{"formula": "Ba2PoMnO6 (110) surface", "sg": "Fm-3m", "case": "8.7 Å thick film", "xc": "DFT-PBEsol", "remark": "not the ground state", "maximum spin magnetic moment on a single atom [μ_B]": 3.353}
{"formula": "VSn4Se10", "sg": "C2/m", "case": "free-standing 2D crystal, 2-layer", "xc": "HSE03", "remark": "doubtful: the cells may differ in a second way, such as a distortion that only some of them made, so their differences needn't come from the stated change", "maximum spin magnetic moment on a single atom [μ_B]": 1.423}